* 4H-silicon carbide, C self-interstitial next to antisite Si on the C sublattice (C_i–Si_C), 4H polytype, charge +1, spin 1/2, on the quasi-cubic site of C, about Cs symmetry, nucleus: C with 4 Si at 1.85 to 1.89 Å, 3.97 Å from the atom with the most spin, mean of 2 alike: r2SCAN on HSE06 geometries (remark: this charge is never the stable one; in a test radical the isotropic part was over 25% off the all-electron value) isotropic HFCC for ¹³C 10.4 MHz, dipolar part of the ¹³C hyperfine interaction, (A∥ − A_iso)/2 1.58 MHz
* Al(CH3)2Cl on CH3CH(CH3)O-covered, Al-terminated Al3Ti(110) (CH3CH(CH3)O coverage 3.6 nm⁻²), 1.4 nm² cell: r2SCAN+rVV10//rev-vdW-DF2 (remark: the same calculation in rev-vdW-DF2 missed its lab check on clean surfaces; the layer rearranges into a higher form than its reference, and a lower one may exist; an adsorbed state may be short-lived; an adsorbate has partly split; it binds differently on the clean surface) adsorption energy relative to that on the clean surface (positive = destabilized) 0.02 eV
* a shorted capacitor of polar (Pca21) HfO2 (001) between Si-ended MoSi2(001) electrodes, 8 cation planes thick, tetragonal MoSi2 strained to fit the film, abrupt single-domain model, polarization counted from cubic fluorite, polarized from bottom to top, with one O moved from the film's outermost layer into the electrode at the top interface, one per 52 Å², neutral cell: RPBE on r2SCAN+rVV10 geometries (remark: the same calculation in r2SCAN+rVV10 missed its lab check) energy change on moving that oxygen atom into the electrode 4.44 eV
* diamond (carbon), vacancy next to O on a lattice site (V_C–O_C), charge +1, spin 1/2, about Cs symmetry, nucleus: O with 3 C at 1.54 Å, part of the defect, 2.75 Å from the atom with the most spin: r2SCAN on HSE06 geometries (remark: may be spin-contaminated) eQV_zz/h at the ¹⁷O nucleus 12.5 MHz, spin density integrated over the atom's Voronoi cell 0.009 electrons
* gas-phase insertion SiH(N(CH3)2)3 + SiCl2 → CH3N(CH3)Si(N(CH3)2)(SiHCl2)N(CH3)CH3: transition-state theory with Eckart tunneling on ωB97M-V//ωB97X-D3(BJ) (remark: this method missed its lab check on rates; may be far slower at low pressure) log₁₀[k∞(100 °C)/(cm³ molec⁻¹ s⁻¹)] -20.8, log₁₀[k∞(200 °C)/(cm³ molec⁻¹ s⁻¹)] -19.6, log₁₀[k∞(300 °C)/(cm³ molec⁻¹ s⁻¹)] -18.8, log₁₀[k∞(400 °C)/(cm³ molec⁻¹ s⁻¹)] -18.3
* monoclinic gallium oxide, interstitial H atom next to Fe substituting for Ga (H_i–Fe_Ga), charge 0, spin 2, on the Ga site with 6 O at a mean 2.00 Å, about C1 symmetry, nucleus: O with 2 Ga at 1.80 to 1.89 Å and 1 Fe at 2.06 Å, 2.06 Å from the atom with the most spin: DFT-HSE06 spin-up minus spin-down p occupation in the atom's PAW sphere 0.032 electrons
* Si2H6(a) → SiH3SiH2(a) + H(a) on the Ru(0001) surface with a preadsorbed chlorine density of 5.9 atoms/nm², 1.02 nm² cell: harmonic transition-state theory on rev-vdW-DF2 (remark: this method missed its lab check on clean surfaces' barriers) log10 γ (reaction probability per gas-phase collision with the surface, no blocking by the layer, 300 °C) 0.0
* amorphous In-Ga-Zn oxide (In:Ga:Zn = 3:1:1), In atom (bonded to 6 O at 2.07 to 2.33 Å), defect-free, quenched sample 5: LAK on r2SCAN geometries (remark: such values missed their lab check, which had only other elements; a learned potential made the glass) C_Q (e²qQ/h) of ¹¹⁵In -264 MHz
* a-In-Zn-O (cation ratio In:Zn = 1:5), O atom (bonded to 4 Zn; 3.87 Å from the defect) at interstitial H (charge -1; as a hydroxyl; nearest metals Zn at 2.3 Å, Zn at 2.3 Å, Zn at 2.5 Å, Zn at 2.5 Å and In at 2.6 Å): DFT-r2SCAN (remark: such values missed their lab check; a learned potential made the glass; it may ionize in a larger cell; metals trap two of the electrons, and in HSE06 such forms are almost never as stable as charge +1) C_Q(¹⁷O) -1.95 MHz, quadrupole asymmetry parameter η 0.67
* an uncharged 180° domain wall in a CuInP2S6-type monolayer of CuAlP2S6, started between two rows of mobile ions, two walls per 4 cells: DFT-PBEsol (remark: not checked against measurements; the wall may be at a saddle, and functionals differ widely) domain wall energy (negative if stripe domains are favored) -17.10 meV/Å, wall width from the steepest gradient between rows 5.0 angstrom, ratio of the peak polar displacement between domain walls to that of the monodomain layer 1.04
* the reaction Ir(CH2CHCH2)3* → Ir(CH2CHCH2)2(CH2CHCH)* + H* on Ir(211) precovered with 7.7 CO per nm², 1.82 nm² cell: harmonic transition-state theory on r2SCAN+rVV10//rev-vdW-DF2 (remark: the same calculation in rev-vdW-DF2 missed its lab check on clean surfaces' barriers; any barrier to entering the layer is left out; may be too fast, as any rise to the separated fragments isn't counted) log10 γ (reaction probability per gas-phase collision with the surface, no blocking by the layer, 300 °C) 0.0
* wurtzite zinc oxide in P6_3mc, no. 186, interstitial H atom next to Sn substituting for Zn (H_i–Sn_Zn), net spin 0 μB at charge +3 and 1 μB at charge +2, in a metastable form at charge +3: DFT-r2SCAN (remark: one charge is never the lowest (negative U); the pair isn't bound at some charges; one vibration describes it poorly; from an extrapolated curve; such values missed their lab check) electron–phonon coupling strength (Huang–Rhys factor) in charge state +2, from the geometry of charge state +3 13
* a-ZrO2-coated a-Al2O3, Zr atom (bonded to 6 O at 2.04 to 2.31 Å; 2.5 Å from the defect's centre; 4.1 Å into the amorphous ZrO2 from the interface) at an O vacancy (charge +2; 5.6 Å into the amorphous ZrO2 from the interface) in a stack: HSE06 ΔSCF (remark: atoms' shifts narrowly missed their lab check; one small model of the interface; includes a wider rearrangement of the stack) Zr 3d binding energy shift relative to the average inside the defect-free amorphous ZrO2 0.54 eV
* gaseous Ti(NEt2)4⁺, doublet, cation of: tetrakis(diethylamido)titanium: ωB97X-D3(BJ) Hirshfeld charge q(Ti) 0.49 e, least positive Hirshfeld charge on one diethylamido ligand 0.02 e, most positive Hirshfeld charge on one diethylamido ligand 0.39 e, Hirshfeld spin population on the Ti atom -0.01, lowest Hirshfeld spin population on one diethylamido ligand 0.00, highest Hirshfeld spin population on one diethylamido ligand 0.93
* amorphous Ga-Zn oxide (Ga:Zn = 1:1), Zn atom (bonded to 4 O; 3.26 Å from the defect) at an O vacancy holding one H (charge -1; as H on metal; the missing O was bonded to 2 Ga and 1 Zn; nearest metals Zn at 1.7 Å, Ga at 1.7 Å, Ga at 2.1 Å, Zn at 3.4 Å and Ga at 3.5 Å): DFT-r2SCAN (remark: not checked against measurements; a learned potential made the glass; metals trap two of the electrons; without the cell's charged background, about 0.2 eV higher per unit of positive charge; with the core hole its sign may differ) initial-state Zn 1s core-level binding energy shift relative to the Zn average in the defect-free film -0.10 eV, defect-induced initial-state shift in the Zn 1s binding energy of the same atom -0.06 eV
* clean TiN(100) surface, surface N atom (bonded to 5 Ti, and to Al of the adsorbate; 0.2 Å above the adsorbate-free surface's top heavy atom) beside intact adsorbed AlMeCl2, coverage 0.86 per nm²: r2SCAN on r2SCAN+rVV10 geometries ground-state q_Bader(N) -2.04 e, q_Bader(N) with the core hole (hole charge included) -1.65 e
* a-In-Ga-O (cation ratio In:Ga = 2:1), O atom (bonded to 3 In; to 3 In and 1 Ga without the defect; 3.46 Å from the defect) at interstitial H (charge +1; as a hydroxyl; nearest metals In at 2.5 Å, In at 2.6 Å, In at 2.7 Å, In at 2.7 Å and Ga at 3.2 Å): DFT-r2SCAN (remark: not checked against measurements; a learned potential made the glass; without the cell's charged background, about 0.2 eV higher per unit of positive charge; with the core hole its sign may differ) initial-state O 1s core-level binding energy shift relative to the O average in the defect-free film -0.58 eV, defect-induced initial-state shift in the O 1s binding energy of the same atom -0.16 eV
* N substituting for O near the a-SiO2/a-InGaZnO4 interface, 1.3 Å into the amorphous InGaZnO4 from interface 1, at a site bonded to 1 Ga + 2 In: DFT-r2SCAN (remark: one site in one model; not converged with the cell's size; the same calculation in HSE06 missed its lab check) effective U for charge state 0 0.98 eV
* β-Si3N4(0001) with 6.0 NH2 and 6.0 NH per nm², etch step (*N)2SiF2 + HCl(g) → (*N)SiClF2 + *NH (HCl breaking the Si-N back bond; once the site has reacted with 1 HF; the site also has a dative bond to *NH2), 1.50 nm² cell: RPBE//r2SCAN+rVV10 (remark: r2SCAN+rVV10 missed its lab check on barriers; a higher saddle may lie on the way; a lower path may exist) activation energy from the adsorbed state 3.54 eV, transition-state energy relative to the separated reactants 2.99 eV, transition-state energy relative to the final state, ETS − EFS 2.28 eV
* SiH3Cl* → SiH2Cl* + H* on NiSi2(111), Si-terminated, 1.7 PF3 nm⁻² precoverage, 1.15 nm² cell: harmonic transition-state theory on rev-vdW-DF2 (remark: this method missed its lab check on clean surfaces' barriers; an adsorbed state may be short-lived) log10 of the site-normalized backward rate constant in s⁻¹ at unit coverages, 300 °C 0.0
* monoclinic HfO2 in P21/c, Au on Hf's site, charge -3, Au relaxed off the site, like an interstitial beside a vacancy: DFT-HSE06 interatomic distance between Au and the 7th nearest of the oxygen atoms neighboring it or its starting position 3.49 angstrom, radial force constant for the 7th shortest Au–O contact (counting O atoms neighbouring Au or its unrelaxed site) -0.2 eV/Å²
* adsorbed atomic H on Al-terminated Al3Ta(110) precovered with 6.5 × 10¹⁴ I atoms/cm², 1.4 nm² cell: rev-vdW-DF2 (remark: this method missed its lab check on clean surfaces; the surface itself rearranges; the layer rearranges into a lower form than its reference) E_f [reference species: H2(g)] -0.15 eV, adsorption energy relative to that on the clean surface (positive = destabilized) -0.21 eV
* RuTi in Pm-3m, no. 221, vacancy-assisted Ca migration, starting from Ca on Ru's site and a vacancy of Ru, whose lowest pair has Ca moved to Ti's site: DFT-r2SCAN (remark: this method missed its lab check; a structure wasn't relaxed in its final electronic state; may not be converged with the cell's size; an upper bound) extrinsic diffusion activation energy (fixed vacancy concentration) 3.93 eV
* bilayer of WSiGeN4 (N-Si-N-W-N-Ge-N from the bottom) on MoSi2N4 in AbBcBbA CaAbAaC stacking, sites lettered from the bottom, anions in capitals, strained to a common lattice: optB86b-vdW (remark: not checked against measurements) energy of the valence band top measured from the vacuum level above -5.802 eV, E_CBM w.r.t. the vacuum above the top surface -4.600 eV